Task: estimate the r2SCAN on r2SCAN+rVV10 geometries result for nitrogen substituted on the oxygen site at the 180° domain wall on (010) in ferroelectric Pca2_1 HfO2 (with the tetragonal pattern kept and the polar layers in register, at -2% biaxial strain across the polar axis, charge -1, defect at (0.25, 0.75, 0.25) of the non-polar parent's cell, 3-fold O site, one defect per 52 Å² of wall, wall moving with oxygen staying in its cation tetrahedron) (remark: not checked against measurements; the wall slides freely from some places; uncorrected for its images' field, which can attract the wall).
Answer: highest overall energy barrier for domain-wall motion past the defect in the easier direction 0.495 eV and overall barrier to wall passage through the defect, higher-barrier direction 0.497 eV

Q: What does PBEsol give for wurtzite AlN with Zn on 16.7% of the cation sites and Si on 16.7% of the cation sites ((0001) film at +2% biaxial strain, one quasi-random Al32Zn8Si8N48 cell, lowest unconstrained path found for polarization reversal in 48 formula units) (remark: not checked against measurements)?
A: The ferroelectric switching barrier is 85.5 meV per formula unit.

Q: What does r2SCAN+rVV10 give for an N atom (in a molecule with no bond to the surface; bonded to 2 C and Zr; one of 3 alike) of intact adsorbed ZrCp(NMe2)3 on SiO2(101) (α-cristobalite, OSiMe3: 2.4 nm⁻², OH: 2.4 nm⁻²) (adsorbate coverage of 0.61 per nm²) (remark: one of several forms of this termination)?
A: The minimum N–C bond length is 1.44 Å, the maximum N–C bond length is 1.45 Å, the N–Zr bond length is 2.07 Å and the vertical position with respect to the top non-H surface atom prior to adsorption is 2.8 Å.

Task: estimate the PBEsol on HSE06 geometries result for the Fe-F pair (Fe_Ga–F_O) in β-Ga2O3 in C2/m (charge +1, spin 5/2, on the O site with 3 Ga at a mean 1.91 Å and the Ga site with 6 O at a mean 2.00 Å, about C1 symmetry, nucleus: O with 2 Ga at 1.84 to 1.96 Å and 1 Fe at 1.93 Å, 1.93 Å from the atom with the most spin).
Answer: ¹⁷O isotropic hyperfine coupling constant -13.6 MHz, axial component of the ¹⁷O hyperfine tensor, (A∥ − A_iso)/2 -2.03 MHz, oxygen-17 quadrupole coupling constant (QCC) 4.03 MHz and spin-up minus spin-down electron count in the atom's Voronoi cell 0.193 electrons

Task: estimate the BEEF-vdW + harmonic transition-state theory on rescaled rev-vdW-DF2 geometries and vibrations result for Cl penetration into Al-terminated θ-CuAl2(001) (Cl areal density 1.4 nm⁻², from the energetically preferred site in the top 2.15 Å to that 2.15–5 Å below the surface) (remark: not checked against measurements).
Answer: log₁₀(k/s⁻¹) at 200 °C 5.7, log₁₀(k/s⁻¹) at 300 °C 6.9 and log₁₀(k/s⁻¹) at 400 °C 7.8

Task: estimate the r2SCAN result for interstitial C at the perfect 60° dislocation in C in Fd-3m (Burgers vector 1/2⟨110⟩, line along ⟨110⟩, glide plane (111), core structure: glide set, with a 5/7 ring and its core atoms paired along the line, one defect per 10.1 Å of line) (remark: not checked against measurements).
Answer: (+1/0) transition level above the bulk valence band maximum for the defect at the dislocation core 0.40 eV, (0/-1) transition level above the bulk valence band maximum for the defect at the dislocation core 2.55 eV, (+1/0) transition level above the bulk valence band maximum for the defect in bulk material 0.61 eV and (0/-1) transition level above the bulk valence band maximum for the defect in bulk material 3.69 eV

Q: What does harmonic transition-state theory on optB88-vdW//rev-vdW-DF2 give for CH3CH2OH* dissociation into CH3CHOH* + H* on the Ir(111) surface at an acac coverage of 3.1 nm⁻² (1.61 nm² cell, acac: acetylacetonate) (remark: the same calculation in rev-vdW-DF2 missed its lab check on clean surfaces' barriers; the layer has a lower arrangement that the search missed; the search may have missed a lower arrangement of the layer)?
A: The 200 °C forward rate constant, log10(k/s⁻¹) is 3.9, the 300 °C forward rate constant, log10(k/s⁻¹) is 5.5, the 400 °C forward rate constant, log10(k/s⁻¹) is 6.7 and the log10 of the reactive uptake coefficient at 300 °C, excluding site blocking by the layer is -8.9.

Q: What does BEEF-vdW on rev-vdW-DF2 geometries give for an ordered monolayer of the thiol C11H25NS (R-SH → RS* + ½ H2, R = 11-aminoundecyl) on bare NiAl(110) surface (molecular coverage 4.33 nm⁻², 1 per periodic cell) (remark: not checked against measurements)?
A: The grafting energy per molecule from the vapour onto the ungrafted surface (favourable when negative) is -1.62 eV and the WF of the uncoated surface is 4.93 eV.

Task: estimate the LDA result for an antiparallel CdI2-type ZnBr2 bilayer sliding from AbC AcB to AbC BaC stacking (sites labeled bottom to top, uppercase for anions and lowercase for cations) (remark: not checked against measurements; the LDA lacks long-range dispersion).
Answer: energy per unit area required to separate the layers 7.56 meV/Å^2

Q: What does r2SCAN+rVV10//rev-vdW-DF2 give for ZrCl3* dissociation to ZrCl2* + Cl* on the (110) face of Al-terminated D0₂₃ (ZrAl3-type) ZrAl3 (remark: the same calculation in rev-vdW-DF2 missed its lab check)?
A: The barrier height from the adsorbed reactant to the transition state is 0.43 eV.

Q: What does transition-state theory on PBEsol with r2SCAN+rVV10's prefactor give for a single Sb adatom at a close-packed step of Al(100) (remark: the same calculation in r2SCAN+rVV10 missed its lab check on barriers)?
A: The interlayer mass-transport rate per path, hopping mechanism, downward, at 25 °C is 0.0012 s⁻¹, the interlayer mass-transport rate per path, hopping mechanism, downward, at 100 °C is 1.3 s⁻¹, the interlayer mass-transport rate per path, hopping mechanism, downward, at 250 °C is 3700 s⁻¹ and the interlayer mass-transport rate per path, hopping mechanism, downward, at 400 °C is 310000 s⁻¹.

Q: What does r2SCAN+rVV10 give for anatase TiO2(001), initially bare, in which S has replaced 1.6 O nm⁻² (1.28 nm² surface cell) (remark: the starting surface has a lower form)?
A: The mean Bader charge before modification of surface Ti bonded to 1 S of the added atoms is 2.29 e, the final-state mean Bader charge of surface titanium bonded to 1 added S is 2.22 e, the pre-modification average Ti–O back-bond distance (bonds that remain unbroken) at surface Ti sites that bind 1 added S is 1.941 Å and the mean bond distance from surface Ti carrying 1 added S to its back-bonded O neighbors, intact bonds, after modification is 1.914 Å.

Q: What does r2SCAN give for a Ga atom (bonded to 4 O; 3.49 Å from the defect) at an O vacancy (charge +2; the missing O was bonded to 1 In, 1 Ga and 2 Zn; nearest metals Zn at 2.2 Å, Zn at 2.4 Å, Ga at 2.5 Å, In at 2.6 Å and Ga at 3.5 Å) in non-crystalline InGaZnO4 (remark: such values missed their lab check; a learned potential made the glass)?
A: The ⁷¹Ga C_Q is -16.2 MHz and the electric field gradient asymmetry parameter is 0.25.

Task: estimate the rev-vdW-DF2 with HSE06 band edges result for the Ar interstitial (Ar_i) in zinc-blende CdTe in F-43m (chemical potentials referenced to the elemental phases) (remark: a lower state may be missing; not checked against measurements).
Answer: midgap formation energy 1.69 eV and defect charge state q (E_F at midgap) 0.00 e

Q: What does harmonic transition-state theory on RPBE//rev-vdW-DF2 give for H transfer to the surface (SiH3N(CH3)2* → SiH2N(CH3)2* + H*) on the Si-terminated (112) slab of tetragonal MoSi2 with a preadsorbed Br layer of 6.5 atoms nm⁻² (surface cell area 1.24 nm²) (remark: the surface itself rearranges; the layer rearranges into a higher form than its reference, and a lower one may exist; the layer has a lower arrangement that the search missed; may be too fast, as any rise to the separated fragments isn't counted; the reactant is unbound in this method, so this means little)?
A: The 200 °C forward rate constant, log10(k/s⁻¹) is 11.0, the 300 °C forward rate constant, log10(k/s⁻¹) is 11.6 and the 400 °C forward rate constant, log10(k/s⁻¹) is 12.0.

Task: estimate the r2SCAN on HSE06 geometries result for the Li-La pair (Li_i–La_Hf) in monoclinic HfO2 in P2_1/c (charge +2, spin 1, about C1 symmetry, nucleus: O with 1 Li at 2.03 Å, 2 Hf at 2.08 to 2.30 Å, 1 O at 2.22 Å and 1 La at 2.38 Å, with the most spin).
Answer: oxygen-17 quadrupole coupling constant (QCC) -7.94 MHz and spin-up minus spin-down electron count in the atom's Voronoi cell 0.495 electrons

Task: estimate the DD-r2SCAN result for Tc incorporated on the Zr sublattice (Tc_Zr) in monoclinic ZrO2 in P2_1/c (total spin moment of 2 μB in the -1 charge state and 1 μB in the -2 charge state) (remark: the spin is unsure; such values missed their lab check).
Answer: vertical photoionisation energy for electron release from charge state -2 1.68 eV

Q: What does DD-RSH-CAM give for interstitial Cu in Si2CN4 in Aea2 (remark: a lower state may be missing; a further charge may be stable; this method missed its lab check)?
A: The upper limit of the stable charge-state range is 2 e.

Task: estimate the LAK with a full core hole on r2SCAN geometries result for an O atom (neighbours Ga at 1.88 Å (which has 4 O), Zn at 1.94 Å (4 O), Zn at 2.03 Å (5 O), In at 2.26 Å (5 O)) in amorphous InGaZnO_x (In/Ga/Zn molar ratio 1/1/2) (sample 6, generated by quenching, no defect introduced, smeared by 1 eV, energy axis anchored to the peak position measured for ZnO) (remark: such values missed their lab check; a learned potential made the glass).
Answer: O K-edge absorption threshold (taken at a cross-section of 0.25 Mb) 532.07 eV, absorption-weighted mean photon energy ⟨E⟩ at the O K edge from 528 to 548 eV 538.72 eV, O K-edge NEXAFS peak position (1st of 4) 535.0 eV, absorption peak position E_peak at the O K edge (peak 2 of 4) 536.6 eV, photon energy at the 3rd of 4 O K-edge absorption maxima 538.5 eV and photon energy of the 4th of 4 absorption maxima at the oxygen K edge 542.9 eV

Q: What does PBEsol give for the band of the bend of GeH bonded to three Si (2 modes per cell) at the reacting site before the step O-H* + MoO2Cl2 → O-MoO2Cl* + HCl on Si0.5Ge0.5(100) surface with OH on the dimer Si and H on the dimer Ge, in a zigzag pattern along each row (cell area 1.2 nm²) (remark: not checked against measurements; one random arrangement of the alloy; rough, from few k-points)?
A: The infrared intensity per cell, sum of the two in-plane polarizations is 660 km/mol.

Task: estimate the HSE06 ΔSCF on r2SCAN+rVV10 geometries result for an O atom (bonded to C, and to Ga of the surface; one of 2 alike) of intact adsorbed CO2 on bare GaN(10-10) surface (adsorbate coverage of 1.01 per nm²) (remark: its lab check passed, but had no case like this).
Answer: E_B(O 1s) (adsorbate-free surface E_vac = 0, calibrated to one experimental line) 536.50 eV

Q: What does rev-vdW-DF2 give for H in place of one Ti atom 1.3 Å below the Si-terminated C49-TiSi2(021) surface (axes a < c < b, H sits at the side of the vacancy, whose formation is included) (remark: this method missed its lab check on pure metals; the real surface would probably be partly covered by its own adatoms; metastable, as the impurity lies lower away from the site)?
A: The ΔE_sub for H replacing Ti, gas-phase ½ H2 and solid Ti references is 2.90 eV and the energy of segregation from the corresponding site 4.5 Å deep to this site (negative if favorable) is -0.79 eV.

Q: What does r2SCAN+rVV10 with HSE06 band edges give for Pd incorporated on the Ge sublattice (Pd_Ge) in alpha-GeSe (at the chemical-potential limit giving the lowest formation energy, Δμ(Pd) = -0.91 eV, Δμ(Ge) = 0 eV (elemental references)) (remark: the defect may not keep this charge in a larger cell; not checked against measurements)?
A: The formation energy at the VBM for charge state +2 is 2.37 eV and the formation energy at the VBM for charge state +1 is 1.81 eV.

Task: estimate the r2SCAN result for an O atom (bonded to 1 In and 3 Zn; 3.48 Å from the defect) at an O vacancy with one H 3.0 Å away (charge -1; as H on metal; the missing O was bonded to 1 In and 3 Zn; the metals nearest to the vacant site are Zn at 1.4 Å, Zn at 1.5 Å, In at 2.1 Å, Zn at 2.5 Å and Zn at 3.2 Å) in amorphous In-Zn oxide (In:Zn = 1:3) (remark: such values missed their lab check; a learned potential made the glass; it may ionize in a larger cell; metals trap two of the electrons, and in HSE06 such forms are almost never as stable as charge +1).
Answer: C_Q(¹⁷O) -2.42 MHz and electric field gradient asymmetry parameter 0.86

Task: estimate the binary-encounter-Bethe (BEB) theory on G0W0 levels//ωB97X-D3(BJ) result for gaseous GeI3 (name: triiodogermyl radical) (remark: not checked against measurements).
Answer: electron ionization (EI) cross-section peak energy 52 eV

Task: estimate the result of a mean-field microkinetic model on optB88-vdW//rev-vdW-DF2 (worse than guessing on published processes) for thermal ALD of Mo5Si3 on Si-terminated Mo5Si3(110) using MoF6 and then SiH4 (doses: 10 Pa for 2 s then 100 Pa for 10 s, with 5 s purges) (remark: this model missed its lab check; some by-products' volatility is assumed; saturation is unsure, as dense layers rebuild the surface; self-limited growth, off the film's composition).
Answer: net Mo GPC at 200 °C 0.27 atoms/nm² and net Si GPC at 200 °C 0.54 atoms/nm²

Task: estimate the PBEsol result for intergranular diffusion of magnesium along the Σ3(112)[1-10] symmetrical tilt boundary of bcc molybdenum (remark: the same calculation in r2SCAN missed its lab check).
Answer: Mg_Mo–V_Mo pair migration barrier along [1-10] 1.42 eV and Mg_Mo–V_Mo pair migration barrier along [11-1] 1.21 eV

Task: estimate the LAK on r2SCAN geometries result for an O atom (bonded to 4 In; 2.91 Å from the defect) at an O vacancy with one H 2.6 Å away (charge -1; as H on metal; the missing O was bonded to 2 In and 1 Ga; the metals nearest to the vacant site are Ga at 1.6 Å, In at 1.9 Å, In at 2.0 Å, Ga at 3.6 Å and In at 3.7 Å) in amorphous indium-gallium oxide (1:1 In:Ga) (remark: such values missed their lab check; a learned potential made the glass; metals trap two of the electrons, and in HSE06 such forms are almost never as stable as charge +1).
Answer: C_Q(¹⁷O) -3.48 MHz

Task: estimate the HSE06 result for cation-codoped polar orthorhombic ZrO2 containing Si (3.12% of cation sites) and Sn (3.12% of cation sites) (fully relaxed, one Zr30SiSnO64 special quasirandom structure (SQS), single-domain, x_1 along the long axis and x_3 along P, with P referenced to fluorite) (remark: not checked against measurements).
Answer: second-order elastic constant C11 274 GPa, second-order elastic constant C22 381 GPa, second-order elastic constant C33 381 GPa, second-order elastic constant C23 128 GPa, second-order elastic constant C13 74 GPa and second-order elastic constant C12 106 GPa

Q: What does PBE0-D3(BJ) on r2SCAN+rVV10 geometries give for the reaction Si-O + HBr → Si-Br + H-O of one molecule with one Si-O bond in amorphous Hf2Si2O5N2 (at one 1.61 Å bond picked for a low transition state, with the attacked Si bonded to 3 O and 1 N, and the leaving O to 2 Si at an angle of 176° to the bond) (remark: a learned potential made the glass; the attacked bond doesn't fully break)?
A: The computed supercell bandgap at the Γ point in the transition state is 4.98 eV and the computed Γ-point band gap of the product supercell is 5.01 eV.

Task: estimate the r2SCAN result for Pd incorporated on the Te sublattice (Pd_Te) in paratellurite (TeO2) (remark: the spin is unsure).
Answer: no. of unpaired electrons for defect charge +4 0.0, no. of unpaired electrons for defect charge +3 1, no. of unpaired electrons for defect charge +2 0.0, no. of unpaired electrons for defect charge +1 1, no. of unpaired electrons for defect charge -1 1 and no. of unpaired electrons for defect charge -2 0.0

Task: estimate the B3LYP-D4/C-PCM result for Si-N bond cleavage in SiF3-N(SiH3)2 (silicon nitride cluster model) by H2O2 in water, O-O bond of H2O2 retained (3 additional explicit H₂O, etchant at 1 mol L⁻¹, associative reaction path) (remark: this method missed its lab check; ωB97M-V's Si-N barriers are far below those from measured etch rates).
Answer: G(top) − G(bottom) at 25 °C for the two points that set the ωB97M-V barrier 58.7 kJ mol⁻¹